Calculated properties

tetragonal Ir3CuZn4 [I4/mmm, tetragonal]
functional: PBEsol
energy of formation: -0.14 eV per atom